DFT results

- rutile TiO2 with 6 Hf for Ti in 8 formula units, one quasi-random cell, stress-free, space group Cm, the ideal rutile cell's axes a ≤ b: PBEsol on r2SCAN+rVV10 geometries (remark: not checked against measurements) average a-axis dynamical effective charge of oxygen -2.73 e, mean O BEC along b -2.73 e, mean oxygen Born dynamical charge along c -3.25 e
- 4H-silicon carbide, phosphorus substitutional on carbon (PC), 4H, C(k) site, q = +1, defect concentration 1×10²⁰ cm⁻³, free-carrier scattering neglected: HSE06 (partly with r2SCAN force constants) + T-matrix and Boltzmann transport (remark: the same calculation in r2SCAN missed its lab check on dopants that give free carriers) avg. phonon-defect scattering rate (ΔM only, f = 2 THz) 0.034 ns⁻¹, avg. phonon-defect scattering rate (ΔM only, f = 3 THz) 0.18 ns⁻¹, avg. phonon-defect scattering rate (ΔM only, f = 4 THz) 0.65 ns⁻¹, avg. phonon-defect scattering rate (ΔM only, f = 6 THz) 5.1 ns⁻¹, avg. phonon-defect scattering rate (ΔM only, f = 8 THz) 26 ns⁻¹, avg. phonon-defect scattering rate (ΔM only, f = 12 THz) 17 ns⁻¹
- NH₂/NH-terminated amorphous Si₃N₄ (4.3 NH₂/nm², 4.3 NH/nm²), RuO4 adsorbed on a full inhibitor layer of benzenethiol (bound by PhSH + NH2* → C6H5S* + NH3; 3.4 per nm²), less one molecule per cell,, in-plane cell area 1.16 nm²: rev-vdW-DF2//r2SCAN+rVV10 (remark: not checked against measurements; one patch of a glass that a learned potential made; the slab has a lower form) adsorption energy for molecular (undissociated) adsorption, negative if favorable -0.40 eV
- adsorbed CF₄ on Si(111):H with every surface Si site bearing one H, not dissociated, surface concentration 0.87E14 cm-2: r2SCAN+rVV10 (remark: not checked against measurements) adsorption energy (negative if bound) -0.13 eV
- ZrCo3B2 in P6/mmm: HSE (remark: not checked against measurements; the lattice has imaginary phonons at 295 K in one or more functionals; this method has a lower state, which isn't used) ballistic conductance per unit area across the (0001) plane 0.907 ×10¹⁵ S/m², ballistic conductance per unit area across the (10-10) plane 0.320 ×10¹⁵ S/m², ballistic conductance per unit area across the (11-20) plane 0.318 ×10¹⁵ S/m², ballistic conductance per unit area across the (10-11) plane 0.782 ×10¹⁵ S/m², orientation-averaged ballistic conductance per unit area 0.581 ×10¹⁵ S/m²
- gas-phase dissociative ionization e⁻ + InH(NEtMe) → In(NEtMe) + H⁺ + 2 e⁻: r2SCAN-D4//ωB97X-D3(BJ) (remark: not checked against measurements) E_th (thermochemical, 0 K) 14.78 eV
- a Si dangling bond (backed by two Si and one O) near the interface of SiO2 on Si(001), 1.2 Å into the Si from interface 1, total charge 0, reaction: Si-H → bare Si + H in a nearby bond: r2SCAN + transition-state theory with a kT/h prefactor (remark: one path at one site in one model; the same calculation in HSE06 missed its lab check) log10 k_f (k_f in s⁻¹, ZPE-corrected) at 125 °C -22.4, log10 k_f (k_f in s⁻¹, ZPE-corrected) at 400 °C -7.8, log10 of the ZPE-corrected reverse rate constant in s⁻¹ at 125 °C 6.9, log10 of the ZPE-corrected reverse rate constant in s⁻¹ at 400 °C 9.6
- SiClCH₃ adspecies on the Si-terminated (011) surface of PtSi (cell axes b < a < c): rev-vdW-DF2 (remark: this method missed its lab check) ΔE_f [CH₄(g)/SiH₄(g)/HCl(g)/H₂(g) reference] -1.31 eV
- chlorinated m-HfO₂(-111) with 9.2 Cl/nm², reaction HfBr2* + Cl* + HBr(g) → HfBr3* + HCl(g) at a top Hf atom (originally bonded to 4 O and 3 Cl), 1.31 nm² slab cell: HSE06-D3(BJ)//r2SCAN+rVV10 (remark: not checked against measurements; includes the strain of a crowded layer; may include a rearrangement of the surface) reaction energy of ligand uptake -0.03 eV
- gas-phase ion-pair formation e⁻ + Zr(OEt) → Zr⁺ + OEt⁻ + e⁻: PBE0-D3(BJ)//ωB97X-D3(BJ) (remark: not checked against measurements; an atom's spin-orbit lowering may be too small) E_th (thermochemical, 0 K) 9.56 eV
- a 3-layer stack of H-MoTe2 in AbA CaC AcA stacking, sites lettered from the bottom, anions in capitals: LDA (remark: not checked against measurements) valence-band maximum (VBM) vs. vacuum above the slab -4.986 eV, E_CBM − E_vac (top side) -4.173 eV
- clean (110) surface of molybdenum, reaction Ru(tmm)(CO)3 → C7H5O3Ru* + H* (by C-H scission; Ru(tmm)(CO)3 = tricarbonyl(trimethylenemethane)ruthenium) at a full inhibitor layer of butylphosphonic acid (bound by BuPO3H2 → PC4H10O3* + ½ H2; 5.9 per nm²), less one molecule per cell,, in-plane cell area 1.54 nm²: rev-vdW-DF2//r2SCAN+rVV10 (remark: not checked against measurements; from a constrained structure, not a true saddle; the inhibitors move aside, over an unknown barrier; the reference layer relaxed to a lower form) transition-state energy referenced to the reactants at infinite separation 5.67 eV, E_TS − E_IS, with the adsorbed state as initial state (IS) 6.00 eV, change in transition-state energy on inhibition, inhibited minus uninhibited, most favourable site on each surface 10.27 eV